Computed values

When the initial uptake of tetrakis(dimethylamido)hafnium with no inhibitor on clean Ta(110) vs. amorphous HfO$_2$ with 6.7 OH/nm² (precursor partial pressure 10 Pa) is calculated with transition-state theory on optB88-vdW//r2SCAN+rVV10 (no better than guessing on published processes) (remark: r2SCAN+rVV10 missed its lab check on sticking probabilities; first steps on ideal surfaces, not a film's selectivity; one patch of a glass that a learned potential made; this approach missed its lab check on selectivity; uptake on Ta(110) may be too high), the log10 of the uptake rate on Ta(110) over that on HfO2 (150 °C) is 0.0, the log10 of the uptake rate on Ta(110) over that on HfO2 (250 °C) is 0.0 and the log10 of the uptake rate on Ta(110) over that on HfO2 (350 °C) is 0.0.
When MoCl5 adsorbed on a full inhibitor layer of phenylphosphonic acid (bound by PhPO3H2 → PC6H6O3* + ½ H2; 2.0 per nm²) on bare Mo(110) (1.54 nm² cell) is calculated with transition-state theory on rev-vdW-DF2//r2SCAN+rVV10 (remark: not checked against measurements; each molecule is taken to wait as the bound ion; the adsorbed precursor is ionized, so this holds only at about one per cell; with estimated vibrations), the Arrhenius activation energy of molecular desorption (400 °C) is 2.16 eV, the log10 of the rate constant of molecular desorption in s⁻¹ (250 °C) is -4.0, the log10 of the rate constant of molecular desorption in s⁻¹ (400 °C) is 0.7 and the log10 of the rate constant of molecular desorption in s⁻¹ (550 °C) is 3.6.
When the reaction Ge-H* + MoOCl4 → Ge-Cl* + MoHOCl3 on OH/H-terminated Si$_{0.5}$Ge$_{0.5}$(100) (Si-OH and Ge-H on every dimer, alternating from side to side along the row) (A = 1.22 nm², P = 10 Pa) is calculated with transition-state theory on r2SCAN+rVV10 (remark: this method missed its lab check on sticking probabilities; an electron probably moves on adsorption; one random arrangement of the alloy; with estimated vibrations), the log10 of the net rate per site in s⁻¹, ignoring competing reactions (150 °C) is -0.9, the log10 of the net rate per site in s⁻¹, ignoring competing reactions (250 °C) is 1.5, the log10 of the net rate per site in s⁻¹, ignoring competing reactions (350 °C) is 3.1 and the log10 of the net rate per site in s⁻¹, ignoring competing reactions (450 °C) is 3.5.
When an inhibitor layer of (dimethylamino)trimethylsilane (bound by SiMe3(NMe2) + H* → SiC3H9* + C2H7N) on hydroxylated m-HfO$_2$($\bar{1}$11) (2.3 terminal OH/nm², 2.3 bridging OH/nm²) (1.31 nm² supercell) is calculated with HSE06-D3(BJ)//r2SCAN+rVV10 (remark: r2SCAN+rVV10 missed its lab check on layers' densities and losses), the saturation coverage (until sites run out or further molecules gain over 0.5 eV less than the first) is 3.1 molecules per nm².
When the reaction Mo(cht)(CO)2* + H2 → MoH(CO)2(cht·H)* (and then MoC9H10O2 leaves to the gas) on Si(100)-(2×1), with one H on each dimer atom, carrying the product of Mo(cht)(CO)3 → Mo(cht)(CO)2* + CO (1.18 nm² cell) is calculated with r2SCAN+rVV10, the length of the new H-C bond in the product is 1.15 Å and the length of the new Mo-H bond in the product is 1.73 Å.
We ran transition-state theory on r2SCAN+rVV10 on the reaction [C4H9S]* + Ru(EtCp)2 → EtCp* + [C4H9S]Ru(EtCp) (Ru(EtCp)2 = bis(ethylcyclopentadienyl)ruthenium) at a full inhibitor layer of butanethiol (bound by BuSH + OH* → C4H9S* + H2O; 5.5 per nm²), less one molecule per cell, on hydroxylated wurtzite ZnO(0001), with 5.6 bridging OH per nm² (1.44 nm² cell, gas at 10 Pa) (remark: not checked against measurements; from a constrained structure, not a true saddle; the final products' energy is unknown; the polar slab has an unscreened field; with estimated vibrations) and found that its log10 of the net rate per site in s⁻¹, ignoring competing reactions (150 °C) is -58.6, its log10 of the net rate per site in s⁻¹, ignoring competing reactions (250 °C) is -47.7 and its log10 of the net rate per site in s⁻¹, ignoring competing reactions (350 °C) is -40.3.
When the reaction [C6H6N]* + MoO2Cl2 → Cl* + [C6H6N]MoO2Cl* at a full inhibitor layer of aniline (bound by aniline → C6H6N* + ½ H2; 4.0 per nm²) on Ru(0001)-(2×2)-O (0.25 ML, hcp sites) (1.76 nm² supercell) is calculated with r2SCAN+rVV10 (remark: not checked against measurements), the reaction energy (from the separated reactants to the adsorbed products) is 0.54 eV.
When the reaction Ru(cymene)(chd·H)* + H2 → RuH(cymene)(chd·H)* + H* (with that H on an atom that held the fragment) on amorphous Ta$_2$O$_5$ surface with 4.7 OH per nm², after Ru(cymene)(chd) adsorption via H transfer from O-H* to chd, giving O-Ru(cymene)(chd·H)* (1.27 nm² supercell) is calculated with optB88-vdW//r2SCAN+rVV10 (remark: not checked against measurements; a product has no bond to the surface, and might desorb; one patch of a glass that a learned potential made; other bonds change too; the slab has a lower form), the reaction energy (from the separated reactants to the adsorbed products) is -0.28 eV.